WC run on CuAlTe₂ (space group No. 160) finished: mean density of states in a window of roughly ±0.2 eV centred on EF = 0.108 states/eV per atom
r2SCAN run on Li₂CaPbCl₆ (space group No. 146), +1.5% [0001] uniaxial strain finished: effective mass of electrons = 1.12 m₀
PET-OMAD-S (machine-learned potential) run on AuZn₂Pb (space group No. 123) (remark: without LO-TO splitting) finished: highest optical phonon frequency at Γ = 151 1/cm
MACE-MPA-0 (machine-learned potential) run on SrPbSSe (space group R3m) (remark: without LO-TO splitting) finished: highest optical phonon frequency at Γ = 190 1/cm
r2SCAN run on MgHg₄S₂Se₃ (space group No. 160), -2.25% isotropic strain within the (0001) plane finished: average volume per atom = 26.8 A^3/atom
SOGGA run on RhNiCu₂Al₄ (space group No. 44) finished: computed energy gap = 0.00 eV
LDA run on hexagonal-diamond Ge, shear strain of +1.5% between the [0001] and [11̄00] directions finished: strain energy = 0.616 meV atom⁻¹, shear stress component = 0.590 GPa
r2SCAN run on Ca₄ZnSn₂ (space group No. 166) finished: average volume per atom = 30.7 A^3/atom
r²SCAN0 run on BeOsSi (space group I4mm) finished: average volume per atom = 11.1 A^3/atom
r²SCAN+D3(BJ) run on Ti₂V₂SSe₇ (space group No. 156), in the unit cell of Ti₂Mo₂SSe₇ finished: net magnetic moment μ = 0.16 μ_B/atom
PBEsol run on Cs2NaInBr6 (space group Fm-3m) finished: average volume per atom = 34.0 A^3/atom
r2SCAN run on Ta₅Cr₄Mo (space group No. 123) finished: density = 13.33 g cm⁻³, mean nearest-neighbour (NN) spacing = 2.685 Å, lattice constant a = 3.111 Å, lattice parameter c = 15.55 Å, average of the 8 shortest interatomic distances from the Cr site = 2.680 Å
PBEsol run on Zr₂FeIr (space group No. 123) (remark: without LO-TO splitting) finished: highest optical phonon frequency at Γ = 225 1/cm
HSE06 run on Sn2GeTe3 (space group C2/c) finished: computed Eg^dir = 0.281 eV
LDA run on CuGe₂As₃ (space group No. 44) (remark: doubtful: it includes the strain energy of another functional's geometry) finished: formation energy = 0.00 eV atom⁻¹
MVS run on Sc4CoCu3 (space group Pmm2) finished: mean density of states in a window of roughly ±0.2 eV centred on EF = 0.711 states/eV per atom